{"formula": "orthorhombic lanthanum indium oxide", "case": "conduction electrons", "xc": "r2SCAN+SOC", "Seebeck coefficient at 600 K (doping 1e+18 per cm³) [μV/K]": -488, "Seebeck coefficient at 600 K (doping 1e+19 per cm³) [μV/K]": -293, "Seebeck coefficient at 600 K (doping 1e+20 per cm³) [μV/K]": -120}
{"formula": "AlBaFGe", "sg": "P4/nmm, tetragonal", "case": "p-type transport", "xc": "HSE06+SOC", "Seebeck coefficient at 600 K (doping 1e+18 per cm³) [μV/K]": 35, "Seebeck coefficient at 600 K (doping 1e+19 per cm³) [μV/K]": 35, "Seebeck coefficient at 600 K (doping 1e+20 per cm³) [μV/K]": 44, "Seebeck coefficient at 600 K (doping 1e+21 per cm³) [μV/K]": 31}
{"formula": "α-Ga4GeO8", "case": "conduction electrons", "xc": "r2SCAN+SOC", "Seebeck coefficient at 600 K (doping 1e+18 per cm³) [μV/K]": -423, "Seebeck coefficient at 600 K (doping 1e+19 per cm³) [μV/K]": -231, "Seebeck coefficient at 600 K (doping 1e+20 per cm³) [μV/K]": -80}
{"formula": "Te3Se4", "sg": "C2/m", "case": "electrons", "xc": "HSE06+SOC", "Seebeck coefficient at 600 K (doping 1e+18 per cm³) [μV/K]": 3, "Seebeck coefficient at 600 K (doping 1e+19 per cm³) [μV/K]": 3, "Seebeck coefficient at 600 K (doping 1e+20 per cm³) [μV/K]": 4, "Seebeck coefficient at 600 K (doping 1e+21 per cm³) [μV/K]": 17}